Calculated properties

BaSbO2Cl (space group Cmcm) by r2SCAN meta-GGA -> volumetric mass density 5.15 g cm⁻³, energy relative to the most stable decomposition products -57 meV per atom, E_coh 4.64 eV per atom
tetragonal LaScSi (space group I4/mmm) by r2SCAN meta-GGA -> volumetric mass density 4.56 g cm⁻³, energy relative to the most stable decomposition products -27 meV per atom, E_coh 4.91 eV per atom, DOS(E_F) 0.55 per eV per atom
Ni3Sb2S2 (space group C2/m) by r2SCAN+rVV10 -> volumetric mass density 6.74 g cm⁻³, energy relative to the most stable decomposition products 33 meV per atom, E_coh 4.13 eV per atom, DOS(E_F) 0.28 per eV per atom
cubic Hg4Pd (space group Im-3m), no spin by r2SCAN+rVV10 -> volumetric mass density 12.48 g cm⁻³, E_coh 1.60 eV per atom, DOS(E_F) 0.235 per eV per atom
tetragonal BiKMg (space group P4/nmm) by r2SCAN meta-GGA -> volumetric mass density 4.48 g cm⁻³, energy relative to the most stable decomposition products -148 meV per atom, E_coh 2.24 eV per atom
ThNBr (space group P4/nmm), no spin by r2SCAN meta-GGA -> volumetric mass density 8.02 g cm⁻³, E_coh 6.26 eV per atom
monoclinic Lu2S5Sr2 (space group C2/m) by r2SCAN+rVV10 -> volumetric mass density 5.14 g cm⁻³, E_coh 5.52 eV per atom
orthorhombic Np2Pt3Si4 (space group Amm2) by r2SCAN meta-GGA -> volumetric mass density 11.95 g cm⁻³, energy relative to the most stable decomposition products 42 meV per atom, E_coh 5.90 eV per atom, DOS(E_F) 0.48 per eV per atom
tetragonal MnNiO6W (space group P42nm) by r2SCAN+U -> volumetric mass density 7.10 g cm⁻³
triclinic CCrO5V (space group P-1) by r2SCAN meta-GGA -> volumetric mass density 4.21 g cm⁻³, E_coh 5.84 eV per atom
hexagonal LiPuSb (space group P63/mmc) by DFT (PBE) -> volumetric mass density 8.78 g cm⁻³, energy relative to the most stable decomposition products -10 meV per atom, E_coh 3.21 eV per atom, DOS(E_F) 1.11 per eV per atom
LaAuAs (space group P63/mmc) by DFT (PBE) -> volumetric mass density 9.40 g cm⁻³, energy relative to the most stable decomposition products 78 meV per atom, E_coh 4.39 eV per atom, DOS(E_F) 1.01 per eV per atom
monoclinic CrI3Tl (space group C2/c) by r2SCAN meta-GGA -> volumetric mass density 5.43 g cm⁻³, energy relative to the most stable decomposition products 33 meV per atom, E_coh 2.51 eV per atom
rhombohedral AgB6S3 (space group R-3) by DFT (PBE) -> volumetric mass density 3.74 g cm⁻³, energy relative to the most stable decomposition products 41 meV per atom, E_coh 5.09 eV per atom
tetragonal Pt2SnY2 (space group P4/mbm), no spin by DFT (PBE) -> volumetric mass density 10.23 g cm⁻³, E_coh 5.65 eV per atom, DOS(E_F) 0.46 per eV per atom
orthorhombic CuFe2LiS4 (space group Fmm2) by r2SCAN meta-GGA -> volumetric mass density 3.20 g cm⁻³, E_coh 4.01 eV per atom
LuThBi (space group I4/mmm) by r2SCAN+rVV10 -> volumetric mass density 11.56 g cm⁻³, energy relative to the most stable decomposition products 102 meV per atom, E_coh 5.04 eV per atom, DOS(E_F) 0.76 per eV per atom
CsSbO2 (space group C2/c) by DFT (PBE) -> volumetric mass density 4.65 g cm⁻³, energy relative to the most stable decomposition products -44 meV per atom, E_coh 3.90 eV per atom
triclinic LiO3SbZn (space group P-1) by r2SCAN+U -> volumetric mass density 4.46 g cm⁻³, energy relative to the most stable decomposition products 6 meV per atom
CaO·H2O (space group Pnma) by DFT (PBE) -> volumetric mass density 2.62 g cm⁻³, E_coh 4.28 eV per atom [experimental value: Ca(OH)2 (P-3m1): cohesive energy = 2097.9 kJ/mol (298.15 K, enthalpy of atomisation at 298 K); Ca(OH)2 (portlandite, P-3m1): density = 2.242 g/cm³]
LiNi2O4 (space group Imma) by r2SCAN+U -> volumetric mass density 4.86 g cm⁻³, DOS(E_F) 0.301 per eV per atom
orthorhombic AlPS (space group Pnma) by r2SCAN meta-GGA -> volumetric mass density 2.23 g cm⁻³, energy relative to the most stable decomposition products 95 meV per atom, E_coh 4.07 eV per atom
tetragonal BiCaClO2 (space group I4mm) by r2SCAN meta-GGA -> volumetric mass density 5.63 g cm⁻³, energy relative to the most stable decomposition products 29 meV per atom, E_coh 4.46 eV per atom
TiNi4Cd (space group F-43m) by r2SCAN meta-GGA -> volumetric mass density 8.71 g cm⁻³, energy relative to the most stable decomposition products 88 meV per atom, E_coh 4.29 eV per atom, DOS(E_F) 0.68 per eV per atom